Relaxed structures from a DFT study of Cd on B's site at the As core of the 30° Shockley partial in BAs (F-43m)

They can include metastable forms and reference structures, such as a clean host or a free molecule. Learned potentials proposed many of the starting structures, and made any amorphous part.

The defect in the dipole's cell (As288B287Cd, charge +1), relaxed in r2SCAN:
576
Lattice="18.0959 -16.6167 0.8433 17.1672 16.6167 -0.6945 0 0 13.5337" pbc="T T T"
As 10.589 8.005 -0.269
B 24.259 8.636 -0.212
B 12.55 8.67 -0.169
Cd 8.458 2.976 -0.095
B 14.588 3.103 -0.052
As 14.529 5.178 -0.113
As 20.401 5.179 -0.093
B 16.484 5.865 -0.091
B 22.339 5.875 -0.138
As 16.465 7.938 -0.106
As 22.319 7.937 -0.149
B 18.419 8.622 -0.102
As 12.559 10.743 -0.15
As 18.422 10.693 -0.079
B 14.53 11.411 -0.088
B 20.372 11.375 -0.098
As 18.516 2.415 -0.017
B 20.449 3.11 -0.045
As 20.392 13.443 -0.041
As 14.575 13.483 -0.019
B 16.546 14.171 0.004
As 16.669 -0.352 0.094
B 12.805 0.326 0.09
B 18.597 0.342 0.071
B 22.656 -2.403 0.225
As 10.91 -0.398 0.166
B 10.944 -2.48 0.262
As 24.708 -5.84 0.376
B 9.051 -5.3 0.403
As 9.051 -3.277 0.397
As 26.688 -3.011 0.42
As 7.09 -5.937 0.497
B 26.683 -5.124 0.47
B 5.163 -2.499 0.617
B 28.707 -2.371 0.771
As 5.201 -0.412 0.753
B 3.325 0.346 0.831
As 34.769 -0.353 0.969
B 32.852 0.355 1.018
As 3.489 2.434 1.028
B 5.471 3.094 1.065
As 5.591 5.188 1.135
As 28.853 -0.293 1.155
B 29.114 3.185 1.296
As 29.14 5.235 1.325
B 7.57 5.915 1.323
B 25.254 5.912 1.444
B 9.569 8.675 1.391
As 27.182 2.523 1.486
As 11.568 5.17 1.499
As 23.324 5.195 1.54
As 13.522 7.952 1.539
As 25.24 7.96 1.451
As 21.439 2.423 1.646
B 11.703 3.079 1.642
B 23.363 3.128 1.583
As 17.473 5.176 1.61
B 13.531 5.868 1.56
B 19.419 5.864 1.599
As 19.397 7.933 1.585
B 15.485 8.632 1.582
B 21.344 8.619 1.556
As 15.495 10.709 1.606
As 21.341 10.681 1.574
B 17.456 11.392 1.623
B 21.535 0.351 1.73
As 15.588 2.412 1.67
B 17.529 3.104 1.663
As 17.494 13.467 1.686
B 19.45 14.158 1.677
B 17.739 -13.473 1.844
As 8.103 -0.558 1.751
As 13.756 -0.366 1.815
As 19.604 -0.347 1.764
As 25.399 -0.291 1.751
B 15.685 0.339 1.778
As 9.857 2.233 1.755
As 15.785 -14.171 1.855
As 17.795 -11.401 1.906
B 19.757 -10.712 1.92
As 19.779 -8.635 1.948
B 15.868 -7.946 1.948
As 15.854 -5.877 1.938
B 17.8 -5.185 1.925
As 17.756 -3.113 1.877
B 13.843 -2.438 1.895
B 19.7 -2.42 1.873
B 9.964 0.221 1.902
B 13.915 -10.7 1.959
As 13.922 -8.637 1.979
B 21.743 -7.946 1.989
As 21.738 -5.867 1.973
B 11.95 -5.217 1.996
B 23.699 -5.165 2.037
As 11.919 -3.151 1.96
As 23.668 -3.086 1.965
B 25.621 -2.354 2.022
B 10.024 -7.981 2.079
As 10.016 -5.931 2.087
B 8.069 -2.568 2.082
As 25.681 -8.618 2.155
As 27.68 -5.842 2.207
B 6.12 -5.262 2.216
B 27.167 0.572 2.174
As 6.131 -3.212 2.254
B 29.667 -5.185 2.374
As 29.707 -3.106 2.45
B 6.343 0.31 2.403
B 31.709 -2.437 2.523
As 2.372 -0.365 2.502
B 0.454 0.35 2.552
As 31.901 -0.352 2.694
As 6.56 2.379 2.745
B 30.023 0.351 2.778
As 30.078 2.454 2.93
As 8.592 5.132 3.045
B 28.169 5.921 3.037
B 26.209 3.286 3.139
As 26.209 5.29 3.132
As 10.556 7.957 3.116
B 8.619 3.005 3.165
B 10.561 5.857 3.154
B 22.346 5.872 3.244
As 22.322 7.935 3.234
B 12.529 8.641 3.216
B 24.268 8.623 3.173
As 12.543 10.727 3.237
As 24.328 2.459 3.277
B 20.457 3.108 3.337
As 14.534 5.177 3.275
As 20.406 5.178 3.289
B 16.487 5.867 3.294
As 16.468 7.94 3.277
B 18.422 8.626 3.281
As 18.428 10.699 3.303
B 14.519 11.401 3.3
B 20.382 11.384 3.284
As 20.415 13.457 3.337
B 24.363 0.37 3.392
As 12.691 2.401 3.352
As 18.524 2.415 3.366
B 14.62 3.102 3.361
As 14.562 13.478 3.372
B 16.534 14.167 3.394
As 18.677 -14.175 3.533
As 16.688 -0.352 3.474
As 22.479 -0.334 3.459
B 12.763 0.321 3.506
B 18.62 0.342 3.45
B 14.843 -13.464 3.574
B 20.637 -13.477 3.56
As 14.88 -11.395 3.63
As 20.727 -11.403 3.614
B 16.829 -10.706 3.609
As 16.844 -8.635 3.634
B 18.797 -7.946 3.637
As 18.786 -5.873 3.625
B 14.873 -5.193 3.631
B 20.74 -5.183 3.646
As 14.833 -3.124 3.587
As 20.697 -3.11 3.59
B 16.767 -2.425 3.559
B 22.642 -2.403 3.612
As 10.846 -0.455 3.611
B 22.71 -10.725 3.666
As 11.005 -8.65 3.746
As 22.732 -8.635 3.696
B 12.947 -7.955 3.683
As 12.935 -5.894 3.676
B 10.946 -2.498 3.678
B 24.698 -7.921 3.808
As 24.709 -5.835 3.766
B 9.028 -5.243 3.794
As 9.017 -3.176 3.795
As 26.703 -3.025 3.798
As 7.09 -5.938 3.884
B 26.688 -5.129 3.853
B 5.204 -2.481 3.987
B 27.227 0.567 4
B 28.735 -2.388 4.134
As 5.341 -0.392 4.096
B 3.409 0.34 4.177
As 34.741 -0.356 4.379
As 28.985 -0.317 4.418
B 32.819 0.353 4.432
As 3.551 2.429 4.374
B 5.558 3.102 4.435
As 5.601 5.186 4.522
B 29.131 3.193 4.645
As 27.212 2.515 4.718
As 29.145 5.238 4.698
B 7.587 5.852 4.689
B 9.566 8.665 4.773
As 9.628 2.352 4.94
As 11.563 5.165 4.883
As 23.322 5.196 4.932
B 13.531 5.862 4.945
B 25.253 5.912 4.856
As 13.517 7.943 4.922
As 25.241 7.959 4.854
B 21.343 8.617 4.938
As 25.525 -0.277 5.012
As 21.437 2.423 5.038
B 11.61 3.08 4.968
B 23.358 3.13 4.974
As 17.477 5.177 4.994
B 19.422 5.865 4.981
As 19.398 7.933 4.968
B 15.483 8.628 4.964
As 15.496 10.704 4.987
As 21.338 10.679 4.959
B 17.459 11.391 5.004
B 21.517 0.351 5.139
As 15.61 2.413 5.06
B 17.542 3.105 5.053
As 17.5 13.465 5.063
B 19.459 14.16 5.051
As 15.773 -14.172 5.25
B 17.727 -13.473 5.237
As 13.782 -0.367 5.186
As 19.594 -0.348 5.166
B 15.703 0.338 5.153
As 17.792 -11.4 5.292
B 13.917 -10.696 5.338
B 19.756 -10.708 5.306
As 19.779 -8.632 5.333
B 15.868 -7.945 5.331
As 15.854 -5.877 5.322
B 17.799 -5.185 5.31
As 11.931 -3.17 5.347
As 17.755 -3.114 5.262
As 23.68 -3.072 5.345
B 13.85 -2.441 5.277
B 19.697 -2.42 5.26
B 9.806 0.288 5.269
As 13.923 -8.636 5.362
B 21.744 -7.945 5.374
As 21.742 -5.863 5.356
B 11.956 -5.229 5.381
B 23.704 -5.154 5.42
B 25.646 -2.341 5.386
As 25.695 -8.657 5.516
B 10.025 -7.985 5.453
As 10.02 -5.937 5.453
As 27.674 -5.849 5.592
B 6.113 -5.263 5.601
As 6.115 -3.213 5.649
B 8.044 -2.568 5.551
B 29.657 -5.185 5.763
As 29.691 -3.1 5.844
B 6.231 0.333 5.848
B 31.686 -2.433 5.914
As 8.034 -0.563 5.918
As 2.409 -0.362 5.857
B 0.49 0.35 5.911
As 31.8 -0.341 6.108
B 29.85 0.384 6.2
As 6.526 2.397 6.153
As 30.024 2.466 6.319
As 8.573 5.142 6.44
B 28.175 5.908 6.419
B 8.567 3.034 6.505
B 26.271 3.117 6.512
As 26.243 5.2 6.509
B 10.553 5.853 6.537
As 10.553 7.953 6.498
B 22.34 5.875 6.629
As 22.32 7.936 6.618
B 12.528 8.636 6.597
B 24.26 8.634 6.554
As 12.545 10.721 6.617
B 24.513 0.383 6.74
As 12.642 2.403 6.698
As 24.351 2.442 6.654
B 14.592 3.105 6.72
B 20.456 3.11 6.723
As 14.533 5.179 6.655
As 20.403 5.179 6.673
B 16.488 5.866 6.676
As 16.466 7.939 6.661
B 18.421 8.624 6.665
As 18.424 10.696 6.687
B 14.521 11.398 6.678
B 20.376 11.38 6.667
As 14.568 13.474 6.746
As 20.398 13.451 6.722
As 22.56 -0.332 6.82
B 18.602 0.342 6.84
As 18.528 2.414 6.751
B 16.54 14.166 6.768
As 18.703 -14.175 6.9
B 20.679 -13.48 6.918
B 16.765 -2.426 6.944
As 10.911 -0.394 6.935
As 16.675 -0.354 6.863
B 12.805 0.33 6.858
B 14.812 -13.471 6.96
As 14.869 -11.398 7.014
As 20.735 -11.404 6.991
B 16.822 -10.707 6.992
As 16.841 -8.635 7.017
B 18.796 -7.944 7.019
As 18.788 -5.871 7.008
B 14.87 -5.195 7.016
B 20.743 -5.179 7.028
As 14.831 -3.125 6.973
As 20.704 -3.104 6.97
B 10.945 -2.482 7.034
B 22.655 -2.399 6.991
B 22.714 -10.727 7.051
As 11 -8.653 7.131
As 22.734 -8.639 7.077
B 12.946 -7.962 7.069
As 12.933 -5.902 7.063
As 24.71 -5.847 7.142
B 24.707 -7.948 7.175
B 9.053 -5.306 7.171
B 26.682 -5.126 7.236
As 9.053 -3.285 7.169
As 26.687 -3.013 7.187
As 7.091 -5.941 7.264
B 5.172 -2.478 7.371
B 28.706 -2.373 7.538
As 5.22 -0.375 7.503
B 3.334 0.35 7.588
As 34.764 -0.356 7.731
B 32.849 0.354 7.781
As 3.531 2.435 7.764
B 5.544 3.109 7.837
As 28.851 -0.294 7.922
As 5.593 5.192 7.917
B 29.112 3.185 8.063
As 29.139 5.234 8.092
B 7.579 5.861 8.083
B 25.254 5.912 8.211
As 25.241 7.959 8.218
B 9.565 8.666 8.154
As 9.646 2.366 8.255
As 27.181 2.523 8.254
B 11.615 3.092 8.342
As 11.567 5.174 8.263
As 23.325 5.195 8.307
B 13.533 5.866 8.327
As 13.518 7.947 8.305
B 15.483 8.63 8.348
B 21.344 8.619 8.322
As 21.34 10.68 8.34
As 15.599 2.412 8.427
As 21.442 2.423 8.415
B 17.536 3.104 8.426
B 23.365 3.128 8.351
As 17.477 5.176 8.376
B 19.421 5.865 8.365
As 19.398 7.933 8.352
As 15.492 10.707 8.371
B 17.454 11.391 8.388
As 17.492 13.466 8.449
B 19.447 14.157 8.438
As 8.088 -0.567 8.519
As 19.607 -0.348 8.532
As 25.399 -0.291 8.518
B 15.687 0.34 8.544
B 21.537 0.352 8.498
As 15.778 -14.172 8.616
B 17.727 -13.472 8.598
As 17.758 -3.114 8.645
B 19.701 -2.42 8.64
As 13.757 -0.363 8.58
B 9.902 0.307 8.587
As 17.793 -11.399 8.669
B 13.914 -10.701 8.727
B 19.755 -10.708 8.682
As 13.923 -8.64 8.747
As 19.777 -8.632 8.712
B 15.867 -7.947 8.715
As 15.855 -5.878 8.705
As 21.738 -5.865 8.737
B 17.801 -5.185 8.693
As 11.922 -3.156 8.722
As 23.666 -3.083 8.728
B 13.845 -2.438 8.661
B 10.025 -7.983 8.847
B 21.741 -7.945 8.753
B 11.951 -5.222 8.761
B 23.697 -5.158 8.795
B 25.62 -2.353 8.787
As 25.692 -8.651 8.9
As 10.017 -5.933 8.855
B 8.067 -2.574 8.851
B 27.166 0.572 8.942
As 27.677 -5.849 8.971
B 6.118 -5.262 8.977
As 6.126 -3.212 9.012
B 29.663 -5.191 9.14
As 29.705 -3.109 9.215
B 6.331 0.307 9.178
B 31.707 -2.439 9.289
As 2.365 -0.366 9.257
B 0.45 0.349 9.307
As 31.9 -0.353 9.459
B 30.023 0.351 9.544
As 6.534 2.379 9.526
As 30.078 2.454 9.696
B 8.577 3.03 9.84
As 8.576 5.151 9.821
B 28.17 5.921 9.805
B 26.21 3.286 9.908
As 26.209 5.29 9.9
B 10.555 5.859 9.918
As 10.554 7.961 9.881
B 24.268 8.625 9.938
As 24.329 2.46 10.046
As 14.534 5.179 10.036
B 22.346 5.873 10.011
As 16.467 7.939 10.043
As 22.322 7.936 10.001
B 12.529 8.642 9.982
B 18.421 8.624 10.047
As 12.544 10.729 10.003
B 20.376 11.377 10.049
As 12.668 2.407 10.064
As 18.523 2.415 10.132
B 14.605 3.103 10.09
B 20.457 3.108 10.105
As 20.406 5.178 10.056
B 16.487 5.867 10.058
As 18.425 10.694 10.069
B 14.519 11.402 10.066
As 20.404 13.446 10.1
As 14.563 13.479 10.138
As 16.688 -0.352 10.24
As 22.479 -0.334 10.227
B 18.619 0.343 10.217
B 24.363 0.37 10.159
B 16.535 14.168 10.159
As 18.669 -14.174 10.273
B 14.843 -13.465 10.339
B 20.623 -13.473 10.282
B 16.768 -2.424 10.325
As 10.82 -0.416 10.323
B 12.748 0.331 10.259
As 14.88 -11.396 10.397
As 20.721 -11.399 10.373
B 16.828 -10.707 10.374
B 22.702 -10.716 10.437
As 16.844 -8.635 10.401
B 18.797 -7.946 10.403
As 12.935 -5.894 10.442
As 18.787 -5.873 10.392
B 14.873 -5.193 10.398
B 20.74 -5.183 10.412
As 14.833 -3.123 10.353
As 20.697 -3.11 10.357
B 10.937 -2.482 10.412
B 22.643 -2.403 10.378
As 11.006 -8.651 10.514
As 22.728 -8.629 10.458
B 12.947 -7.956 10.45
B 24.696 -7.914 10.543
As 24.707 -5.83 10.515
As 7.088 -5.934 10.649
B 9.028 -5.239 10.561
B 26.687 -5.126 10.613
As 9.015 -3.17 10.562
As 26.703 -3.023 10.562
B 5.187 -2.504 10.742
As 5.301 -0.433 10.843
B 27.228 0.567 10.768
B 28.735 -2.387 10.899
B 3.385 0.337 10.931
As 34.743 -0.355 11.142
As 3.483 2.434 11.094
As 28.986 -0.316 11.184
B 32.821 0.353 11.196
B 5.441 3.107 11.151
As 5.588 5.195 11.29
B 29.133 3.193 11.413
B 7.567 5.935 11.434
As 9.755 2.296 11.462
As 27.214 2.515 11.487
As 29.146 5.239 11.465
B 9.567 8.682 11.536
As 11.563 5.18 11.645
B 25.252 5.914 11.623
As 25.24 7.962 11.62
B 11.639 3.085 11.702
B 23.358 3.13 11.742
As 23.321 5.197 11.699
B 13.531 5.867 11.708
B 19.42 5.864 11.747
As 19.396 7.932 11.735
As 13.522 7.951 11.688
B 15.486 8.63 11.729
B 21.342 8.618 11.705
As 21.336 10.679 11.725
As 25.526 -0.277 11.779
As 15.591 2.413 11.813
As 21.435 2.423 11.806
B 17.53 3.105 11.812
As 17.474 5.176 11.759
As 15.497 10.707 11.754
B 17.459 11.391 11.77
As 17.501 13.466 11.831
B 19.459 14.157 11.819
As 13.771 -0.363 11.944
As 19.593 -0.348 11.934
B 15.694 0.34 11.913
B 21.516 0.351 11.906
As 15.777 -14.172 12.012
B 17.733 -13.473 11.994
As 17.754 -3.114 12.03
B 13.847 -2.436 12.038
B 19.697 -2.42 12.027
B 9.808 0.286 12.008
As 17.792 -11.4 12.057
B 13.919 -10.697 12.106
B 19.754 -10.709 12.071
As 13.924 -8.635 12.129
As 19.779 -8.632 12.098
B 15.869 -7.945 12.098
B 21.743 -7.942 12.139
As 15.854 -5.877 12.09
As 21.742 -5.862 12.122
B 11.952 -5.22 12.14
B 17.799 -5.185 12.077
As 11.923 -3.153 12.098
As 23.681 -3.074 12.109
B 10.025 -7.983 12.22
As 10.018 -5.933 12.219
B 23.706 -5.157 12.18
B 25.646 -2.341 12.152
As 25.678 -8.606 12.253
B 8.04 -2.548 12.318
As 27.677 -5.836 12.355
B 6.112 -5.261 12.367
As 6.111 -3.211 12.414
B 29.661 -5.178 12.529
As 29.694 -3.094 12.61
As 2.404 -0.363 12.624
B 6.13 0.256 12.596
B 31.69 -2.429 12.681
As 8.009 -0.532 12.68
B 0.487 0.351 12.679
As 6.202 2.285 12.825
As 31.804 -0.338 12.875
B 29.853 0.384 12.967
As 30.029 2.467 13.087
As 8.588 5.416 13.165
B 28.176 5.909 13.186
B 26.271 3.117 13.279
As 26.243 5.201 13.276
B 10.58 5.931 13.297
As 24.351 2.442 13.42
B 24.513 0.382 13.507
As 12.643 2.398 13.468
As 22.56 -0.334 13.587
As 18.697 -14.175 13.667
B 14.82 -13.471 13.728
B 20.665 -13.481 13.684
As 14.826 -3.123 13.738
As 20.704 -3.105 13.738
B 16.761 -2.425 13.709
As 14.872 -11.398 13.782
As 20.73 -11.405 13.758
B 16.825 -10.709 13.76
B 22.704 -10.721 13.816
As 16.843 -8.636 13.785
As 22.731 -8.635 13.844
B 12.944 -7.957 13.834
B 18.798 -7.946 13.787
As 12.929 -5.894 13.827
As 18.788 -5.872 13.775
B 14.868 -5.193 13.782
B 20.744 -5.18 13.795
As 11 -8.651 13.897
B 24.701 -7.937 13.941
